Calculations on gaseous Cr(CO)4(NH3) (name: amminetetracarbonylchromium) with ωB97X-D3(BJ) yield a Hirshfeld partial charge on chromium of 0.27 e, a least positive net Hirshfeld charge on one coordinated CO of -0.16 e, a highest sum of the C and O Hirshfeld charges within one carbonyl ligand of -0.10 e and a Hirshfeld charge of the ammine ligand of 0.24 e.